{"formula": "H* on Si-terminated TaSi₂(101̄2) with CH₃* preadsorbed at a coverage of 7.9 nm⁻²", "case": "lateral cell area: 1.53 nm²", "xc": "rev-vdW-DF2", "remark": "the surface itself rearranges; the layer has a lower arrangement that the search missed", "net Bader charge of the adsorbate [e]": -0.59, "ΔΦ (after minus before adsorption) [eV]": -0.15, "highest harmonic vibrational frequency of the adsorbate [1/cm]": 1459}
{"formula": "clean Ni(111)", "case": "surface Ni atom (bonded to 9 Ni, and to C and Co of the adsorbate; 0.1 Å above the adsorbate-free surface's top heavy atom) beside the adsorbed product of the step CoCp(CO)2 → Co(C5H5)(CO)* + CO*, coverage 1.20 × 10¹⁴ cm⁻²", "xc": "PBEsol ΔSCF on r2SCAN+rVV10 geometries", "remark": "its lab check passed, but had no case like this; the product may have lower forms; about the mean of a spin-split line", "Ni 2p3/2 core-level shift with respect to the substrate line [eV]": 0.09}
{"formula": "monoclinic hafnium oxide", "case": "complex formed by carbon at the oxygen position and indium at the hafnium position, lowest-energy configuration for each charge state", "xc": "HSE06", "remark": "the pair may not be bound; its two charges lie on unlike sites or axes; not checked against measurements", "transition level (0/3-) above Ev [eV]": 3.28, "pressure dependence of the (0/-3) level above EV, d(ET − EV)/dP [meV/GPa]": 15, "pressure dependence of the (0/-3) level depth below EC, d(EC − ET)/dP [meV/GPa]": -15}
{"formula": "β-Si3N4", "sg": "P63/m", "case": "P on Si's site next to P on Si's site, net spin 0 μB at charge +2 and 1 μB at charge +1", "xc": "r2SCAN", "remark": "one charge is never the lowest (negative U); the pair isn't bound at some charges; this method missed its lab check", "double donor level (2+/+) above Ev [eV]": 2.81, "double donor level (2+/+) below Ec [eV]": 2.18}